First-principles data

* EtCp ligand loss, Al(CH₃CH(CH₂)CH₃)2(EtCp)* → Al(CH₃CH(CH₂)CH₃)2* + EtCp*, on the Al/Ru-terminated RuAl(110) surface: harmonic transition-state theory on rev-vdW-DF2 (remark: this method missed its lab check on barriers; an adsorbate's ring lies on the surface, and has nearly left its metal) log10 k_fwd (s⁻¹) at 200 °C 10.8, log10 k_fwd (s⁻¹) at 300 °C 11.4, log10 k_fwd (s⁻¹) at 400 °C 11.8
* reaction AlH(MeCp)* → AlH* + (MeCp)* on Al-terminated D023-ZrAl3(110): harmonic transition-state theory on rev-vdW-DF2 (remark: this method missed its lab check on barriers) log10 k_fwd (s⁻¹) at 200 °C 7.3, log10 k_fwd (s⁻¹) at 300 °C 8.3, log10 k_fwd (s⁻¹) at 400 °C 9.0, log₁₀(k_−1/s⁻¹), reverse step, per site with θ = 1 for each reacting adsorbate, T = 300 °C 9.6
* elementary step AlCl₂* → AlCl* + Cl* on the Al/Cu-terminated η2-CuAl(001) surface, with cell axes ordered b < c < a: harmonic transition-state theory on optB88-vdW//rev-vdW-DF2 (remark: the same calculation in rev-vdW-DF2 missed its lab check on barriers) log10 k_fwd (s⁻¹) at 200 °C 10.1, log10 k_fwd (s⁻¹) at 300 °C 10.6, log10 k_fwd (s⁻¹) at 400 °C 11.1, log₁₀(k_−1/s⁻¹), reverse step, per site with θ = 1 for each reacting adsorbate, T = 300 °C 9.5
* reaction CH3OH* → CH3* + OH* on Rh(111) precovered with 2.5 Me-amd per nm², 1.57 nm² cell, Me-amd: N,N'-dimethylacetamidinate: harmonic transition-state theory on rev-vdW-DF2 (remark: this method missed its lab check on clean surfaces' barriers; the barrier may be too high, as the path starts above the reactants' lowest state) log10 k_fwd (s⁻¹) at 200 °C -7.2, log10 k_fwd (s⁻¹) at 300 °C -3.8, log10 k_fwd (s⁻¹) at 400 °C -1.3, log₁₀(k_−1/s⁻¹), reverse step, per site with θ = 1 for each reacting adsorbate, T = 300 °C -4.4, log10(sr) at 300 °C, with sr the reactive sticking coefficient without blocking by the layer -13.0
* reaction RuCp2* → Ru(cyclo[CCHCHCHCH])(Cp)* + H* on Ru(10-15) precovered with 8.9 NH per nm², 1.69 nm² cell: harmonic transition-state theory on optB88-vdW//rev-vdW-DF2 (remark: the same calculation in rev-vdW-DF2 missed its lab check on clean surfaces' barriers; may be too fast, as any rise to the separated fragments isn't counted) log10 k_fwd (s⁻¹) at 200 °C 6.3, log10 k_fwd (s⁻¹) at 300 °C 7.4, log10 k_fwd (s⁻¹) at 400 °C 8.2
* Mo(N(CH₃)₂)4* -> Mo(CH₃NCH₂)(N(CH₃)₂)3* + H* on Mo(110) with 9.1×10¹⁴ NH cm⁻² preadsorbed, 1.75 nm² cell: harmonic transition-state theory on r2SCAN+rVV10//rev-vdW-DF2 (remark: the same calculation in rev-vdW-DF2 missed its lab check on clean surfaces' barriers; the layer rearranges into a higher form than its reference, and a lower one may exist; the layer has a lower arrangement that the search missed; may be too fast, as any rise to the separated fragments isn't counted) log10 k_fwd (s⁻¹) at 200 °C 7.8, log10 k_fwd (s⁻¹) at 300 °C 8.6, log10 k_fwd (s⁻¹) at 400 °C 9.2
* reaction Al(C2H5)2(Cp)* → Al(C2H5)(Cp)* + C2H5* on Al-terminated Ni2Al3(10-11): harmonic transition-state theory on RPBE//rev-vdW-DF2 (remark: an adsorbate's ring lies on the surface, and has nearly left its metal; no saddle was found on the path) log10 k_fwd (s⁻¹) at 200 °C 8.6, log10 k_fwd (s⁻¹) at 300 °C 9.2, log10 k_fwd (s⁻¹) at 400 °C 9.7, log₁₀(k_−1/s⁻¹), reverse step, per site with θ = 1 for each reacting adsorbate, T = 300 °C 4.0
* AlH(CH₃)₂* → Al(CH₃)₂* + H* on Al/Ni-terminated NiAl(110) with 2.4 acac per nm², 1.64 nm² cell, acac: acetylacetonate: harmonic transition-state theory on rev-vdW-DF2 (remark: this method missed its lab check on clean surfaces' barriers; an adsorbed state may be short-lived) log10 k_fwd (s⁻¹) at 200 °C 13.0, log10 k_fwd (s⁻¹) at 300 °C 13.1, log10 k_fwd (s⁻¹) at 400 °C 13.1
* the reaction SiCl4* → SiCl3* + Cl* on Si-terminated C54-TiSi2(111) precovered with 13.2 F per nm², 1.36 nm² cell: harmonic transition-state theory on RPBE//rev-vdW-DF2 (remark: the surface itself rearranges; the layer rearranges into a lower form than its reference; the layer has a lower arrangement that the search missed; the barrier may be too high, as the path starts above the reactants' lowest state; counts from the reactant's rearranged layer; the top may be too high, as its layer is in a higher form than the reactant's; the search may have missed a lower arrangement of the layer; may include a further rebuilding of the surface; the layer is metastable; may be too fast, as any rise to the separated fragments isn't counted; the reactant is unbound in this method, so this means little) log10 k_fwd (s⁻¹) at 200 °C -27.9, log10 k_fwd (s⁻¹) at 300 °C -20.9, log10 k_fwd (s⁻¹) at 400 °C -16.0
* CCCHCCC(ads) → CCHCC(ads) + C2(ads) on IrAl(110) (Al/Ir termination, Al precoverage 15.6 nm⁻²), 1.02 nm² cell: harmonic transition-state theory on rev-vdW-DF2 (remark: this method missed its lab check on clean surfaces' barriers; the surface itself rearranges; an adsorbed state may be short-lived; the barrier may be too high, as the path starts above the reactants' lowest state) log10 k_fwd (s⁻¹) at 200 °C -6.2, log10 k_fwd (s⁻¹) at 300 °C -2.8, log10 k_fwd (s⁻¹) at 400 °C -0.3, log₁₀(k_−1/s⁻¹), reverse step, per site with θ = 1 for each reacting adsorbate, T = 300 °C 0.7
* *CH₃CH₂I → *CH₃CHI + *H on CO*-precovered Ir(111), 7.8 CO* nm⁻², 1.03 nm² cell: harmonic transition-state theory on optB88-vdW//rev-vdW-DF2 (remark: the same calculation in rev-vdW-DF2 missed its lab check on clean surfaces' barriers; the layer rearranges into a higher form than its reference, and a lower one may exist; the barrier may be too high, as the path starts above the reactants' lowest state) log10 k_fwd (s⁻¹) at 200 °C -4.1, log10 k_fwd (s⁻¹) at 300 °C -1.2, log10 k_fwd (s⁻¹) at 400 °C 0.8
* the reaction Cu(P(CH3)3)(Cp)* → Cu(Cp)* + P(CH3)3* on Al-terminated θ-CuAl2(001) precovered with 15.9 Al per nm², 1.83 nm² cell: harmonic transition-state theory on r2SCAN+rVV10//rev-vdW-DF2 (remark: the same calculation in rev-vdW-DF2 missed its lab check on clean surfaces' barriers; an adsorbed state may be short-lived; may be too fast, as any rise to the separated fragments isn't counted) log10 k_fwd (s⁻¹) at 200 °C 7.2, log10 k_fwd (s⁻¹) at 300 °C 8.2, log10 k_fwd (s⁻¹) at 400 °C 8.9
* the reaction SiH2I2* → SiH2I* + I* on Si-terminated Mo3Si(110) precovered with 17.0 O per nm², 1.35 nm² cell: harmonic transition-state theory on optB88-vdW//rev-vdW-DF2 (remark: the same calculation in rev-vdW-DF2 missed its lab check on clean surfaces' barriers; the surface itself rearranges; the layer rearranges into a lower form than its reference; it may split as it lands; the layer has a lower arrangement that the search missed; counts from the reactant's rearranged layer; the top may be too high, as its layer is in a higher form than the reactant's; the search may have missed a lower arrangement of the layer; may include a further rebuilding of the surface; only an estimate, as no saddle converged) log10 k_fwd (s⁻¹) at 200 °C -0.5, log10 k_fwd (s⁻¹) at 300 °C 1.9, log10 k_fwd (s⁻¹) at 400 °C 3.6
* conversion of the ring species cyclo[CCHCH(O)CHCH]* to cyclo[CCHCHCHCH]* with release of O* onto Pt(111): harmonic transition-state theory on rev-vdW-DF2 (remark: this method missed its lab check on barriers) log10 k_fwd (s⁻¹) at 200 °C 3.7, log10 k_fwd (s⁻¹) at 300 °C 5.5, log10 k_fwd (s⁻¹) at 400 °C 6.7, log₁₀(k_−1/s⁻¹), reverse step, per site with θ = 1 for each reacting adsorbate, T = 300 °C 4.0
* dissociation of adsorbed SiH₃N(CH₃)₂ into adsorbed SiH₂N(CH₃)₂ and H on PF₃-precovered Co/Si-terminated CoSi(100) (4.3 PF₃/nm²), 1.17 nm² cell: harmonic transition-state theory on RPBE//rev-vdW-DF2 (remark: an adsorbed state may be short-lived; may be too fast, as any rise to the separated fragments isn't counted) log10 k_fwd (s⁻¹) at 200 °C 9.4, log10 k_fwd (s⁻¹) at 300 °C 9.8, log10 k_fwd (s⁻¹) at 400 °C 10.1
* the reaction Mo((CH3)3CN)2(N(CH3)2)2* → Mo((CH3)3CN)2(N(CH3)2)* + N(CH3)2* on Si-terminated tetragonal MoSi2(112) precovered with 4.8 Cl per nm², 1.65 nm² cell: harmonic transition-state theory on r2SCAN+rVV10//rev-vdW-DF2 (remark: the same calculation in rev-vdW-DF2 missed its lab check on clean surfaces' barriers; the surface itself rearranges; the layer rearranges into a higher form than its reference, and a lower one may exist; may be too fast, as any rise to the separated fragments isn't counted) log10 k_fwd (s⁻¹) at 200 °C -1.1, log10 k_fwd (s⁻¹) at 300 °C 1.3, log10 k_fwd (s⁻¹) at 400 °C 3.0
* the reaction Ta(CH3O)5(NH)* + H* → Ta(CH3O)4(NH)* + CH3OH* on N-terminated ε-TaN(10-11): harmonic transition-state theory on optB88-vdW//rev-vdW-DF2 (remark: the same calculation in rev-vdW-DF2 missed its lab check on barriers; a much lower path may exist; further bonds break past the saddle) base-10 logarithm of the per-site forward rate constant in s⁻¹ at 200 °C and unit coverages -10.8, base-10 logarithm of the per-site forward rate constant in s⁻¹ at 300 °C and unit coverages -6.6, base-10 logarithm of the per-site forward rate constant in s⁻¹ at 400 °C and unit coverages -3.6, log₁₀(k_−1/s⁻¹), reverse step, per site with θ = 1 for each reacting adsorbate, T = 300 °C -2.0
* fragmentation of surface-bound MoO₂(HBr)(NH₂)Br into surface-bound MoO₂(NH₂)Br and HBr on the (001) face of beta-Mo₂N terminated by molybdenum and nitrogen: harmonic transition-state theory on rev-vdW-DF2 (remark: this method missed its lab check on barriers; the program warned about an electronic state; no saddle was found on the path) log10 k_fwd (s⁻¹) at 200 °C 11.1, log10 k_fwd (s⁻¹) at 300 °C 11.7, log10 k_fwd (s⁻¹) at 400 °C 12.2, log₁₀(k_−1/s⁻¹), reverse step, per site with θ = 1 for each reacting adsorbate, T = 300 °C 10.1
* elementary step HfH(NH₂)Cl₂* → HfH(NH₂)Cl* + Cl* at the Hf/N-terminated (100) surface of HfN: harmonic transition-state theory on RPBE//rev-vdW-DF2 log10 k_fwd (s⁻¹) at 200 °C 3.7, log10 k_fwd (s⁻¹) at 300 °C 5.3, log10 k_fwd (s⁻¹) at 400 °C 6.4, log₁₀(k_−1/s⁻¹), reverse step, per site with θ = 1 for each reacting adsorbate, T = 300 °C 9.1
* the reaction Ni(CH2CHCH2)2* + H* → Ni(CH2CHCH2)* + CH3CHCH2* on Ni/Si-terminated NiSi(111) precovered with 2.6 H per nm², 1.16 nm² cell: harmonic transition-state theory on RPBE//rev-vdW-DF2 (remark: the layer rearranges into a higher form than its reference, and a lower one may exist; may be too fast, as any rise to the separated fragments isn't counted) base-10 logarithm of the per-site forward rate constant in s⁻¹ at 200 °C and unit coverages 7.9, base-10 logarithm of the per-site forward rate constant in s⁻¹ at 300 °C and unit coverages 8.9, base-10 logarithm of the per-site forward rate constant in s⁻¹ at 400 °C and unit coverages 9.7
* the reaction SiI2CH3* → CH3* + SiI2* on Sc/Si-terminated ScSi(010) (axes c < a < b): harmonic transition-state theory on rev-vdW-DF2 (remark: this method missed its lab check on barriers; only an estimate, as no saddle converged; a reactant or product has no intact minimum; further bonds break past the saddle) log10 k_fwd (s⁻¹) at 200 °C 8.8, log10 k_fwd (s⁻¹) at 300 °C 9.5, log10 k_fwd (s⁻¹) at 400 °C 10.0
* the reaction Co(CH2CHCH2)(CO)3* → Co(CH2CHCH)(CO)3* + H* on Si-terminated CoSi2(111) precovered with 5.4 CH3 per nm², 1.49 nm² cell: harmonic transition-state theory on r2SCAN+rVV10//rev-vdW-DF2 (remark: the same calculation in rev-vdW-DF2 missed its lab check on clean surfaces' barriers; the surface itself rearranges; may be too fast, as any rise to the separated fragments isn't counted) log10 k_fwd (s⁻¹) at 200 °C 0.5, log10 k_fwd (s⁻¹) at 300 °C 2.7, log10 k_fwd (s⁻¹) at 400 °C 4.2
* reaction TiCpCl3* → Ti(cyclo[CCHCHCHCH])Cl3* + H* on Al-terminated Al3Ti(110) precovered with 2.9 CH3CH(CH2)CH3 per nm², 1.4 nm² cell: harmonic transition-state theory on r2SCAN+rVV10//rev-vdW-DF2 (remark: the same calculation in rev-vdW-DF2 missed its lab check on clean surfaces' barriers; the program warned about an electronic state; the layer rearranges into a higher form than its reference, and a lower one may exist; the search may have missed a lower arrangement of the layer; may be too fast, as any rise to the separated fragments isn't counted) log10 k_fwd (s⁻¹) at 200 °C 2.8, log10 k_fwd (s⁻¹) at 300 °C 4.4, log10 k_fwd (s⁻¹) at 400 °C 5.5
* dissociation of adsorbed SiCl₂SiCl₃ to adsorbed SiCl₃ and SiCl₂ on Si-terminated HfSi(210) (lattice constants b < c < a): harmonic transition-state theory on rev-vdW-DF2 (remark: this method missed its lab check on barriers; the saddle is mainly another motion than the bond's breaking; further bonds break past the saddle) log10 k_fwd (s⁻¹) at 200 °C 5.1, log10 k_fwd (s⁻¹) at 300 °C 6.6, log10 k_fwd (s⁻¹) at 400 °C 7.7, log₁₀(k_−1/s⁻¹), reverse step, per site with θ = 1 for each reacting adsorbate, T = 300 °C -0.7